According to HSE06, Ga_Si near the a-SiO<sub>2</sub>/a-InGaZnO<sub>4</sub> interface (1.0 Å deep in the a-SiO<sub>2</sub> layer measured from interface 2, bonded to 4 O) (remark: one site in one model; involves a charge at which the stack's own anions bond to each other; this method missed its lab check) has a trap energy E<sub>T</sub> − E<sub>V</sub> for the +1/-1 transition, with respect to the a-InGaZnO<sub>4</sub> valence band of 1.11 eV, a (+1/-1) charge transition level below the CBM of amorphous InGaZnO<sub>4</sub> of 1.51 eV, a trap energy E<sub>T</sub> − E<sub>V</sub> for the +1/-1 transition, with respect to the a-SiO<sub>2</sub> valence band of 2.20 eV and a (+1/-1) charge transition level below the CBM of amorphous SiO<sub>2</sub> of 5.27 eV.